We ran r2SCAN on Cd1 Hg1 Te4 Zn2 (Cm) (+1% uniaxial strain along [100]) and found that its atomic volume is 31.9 Å3/atom. When LiNbSO6 (R3) is calculated with PET-OMat-S (machine-learned potential) (remark: without LO-TO splitting), the highest optical phonon frequency at Γ is 894 cm-1. We ran HSE06+D3(BJ) on Bi1 F5 N2 (Immm) and found that its electron effective mass is 1.40 mₑ. We ran r2SCAN on Bi1 I6 In1 Na2 (R3) and found that its lowest Γ-point phonon frequency excluding acoustic modes (imaginary reported as negative) is 30.06 cm-1. When Ga1 In1 Se1 Te1 (P3m1) is calculated with MACE-MPA-0+D3(BJ) (machine-learned potential), the lowest Γ-point phonon frequency excluding acoustic modes (imaginary reported as negative) is 16.30 cm-1. We ran r2SCAN on Ag1 Br2 Cl4 Fr2 Sb1 (I4/mmm) (remark: without LO-TO splitting) and found that its highest optical phonon frequency at Γ is 241 cm-1. We ran r²SCAN+SOC on Ca1 Pd2 Sn1 (P4/mmm) and found that its atomic volume is 19.1 Å3/atom. When Al3 Ca4 Ga1 O10 (C2/m) is calculated with PBEsol, the bulk modulus B0 is 137 GPa. When As3 Be4 P1 Ra2 (Amm2) is calculated with HSE06, the average distance from As to its 4 nearest neighbors is 2.342 angstrom. We ran vdW-DF-cx on B1 Ca1 Cu2 Zn2 (P4/mmm) and found that its calculated band gap is 0.00 eV. When Bi1 Li3 (P6₃/mmc) is calculated with B1WC, the calculated minimum direct band gap is 1.579 eV. When Al2 Ga1 In1 N5 Sc1 (Cm) is calculated with PET-OMAD-S (machine-learned potential), the bulk modulus B0 is 166 GPa. When Hf2 Ni4 Sb4 Zr1 (I4̄2m) is calculated with PBEsol, the atomic volume is 19.5 Å3/atom. We ran r2SCAN on In1 Y2 Zn1 (P4/mmm) (-1.2% uniaxial strain along [001]) and found that its atomic volume is 24.4 Å3/atom. When Al5 C3 N1 (P6₃mc) (-0.5% uniaxial strain along [11-20]) is calculated with HSE06, the calculated minimum direct band gap is 2.538 eV. When CsCO3 (R-3c) is calculated with PBEsol (remark: without LO-TO splitting), the highest optical phonon frequency at Γ is 1432 cm-1.